First-principles data

Formula; System; Functional; Remark; Result
α-cristobalite SiO2(101) with an F coverage of 4.9 nm⁻²; "etch step (*O)SiF3 + CH3F(g) → *OCH3 + SiF4(g) (CH3F breaking the last Si-O back bond; once the site has reacted with 2 HF), surface unit cell of 1.63 nm²"; r2SCAN+rVV10; this method missed its lab check on barriers; "reaction barrier with respect to the adsorbed reactant 2.81 eV; ΔE_TS (relative to the separated reactants) 2.36 eV; activation energy of the reverse reaction, measured from the adsorbed products 2.84 eV; largest cumulative energy rise from any state to a later one on the reaction and desorption pathway 2.81 eV"
Si(111), with one H on each top Si atom; etch step (*Si)3Si• + HBr(g) → (*Si)3SiBr + H(g) (the dangling bond taking Br from HBr), 1.15 nm² cell; HSE06-D3(BJ)//r2SCAN+rVV10 with a CCSD(T) cluster correction; "this method missed its lab check on barriers; semilocal DFT tends to lower or remove radicals' barriers"; "reaction barrier measured from the adsorbed initial state 0.58 eV; ΔE_TS vs. isolated reactants 0.46 eV; activation energy of the reverse reaction starting from the adsorbed products 0.27 eV; max(E_later − E_earlier) over all pairs of states on the reaction pathway, desorption included 0.58 eV"
otherwise H-saturated Si(001)(2×1); reaction BH3(g) → BH2* + H* (dissociative adsorption) at the two atoms of one dimer (bare Ge and bare Ge), surface cell area 2.36 nm²; rev-vdW-DF2//r2SCAN+rVV10; r2SCAN+rVV10 missed its lab check on barriers; "activation energy with respect to the adsorbed reactant 0.08 eV; energy of the transition state above the separated reactants -1.29 eV; ΔE‡_rev 0.27 eV"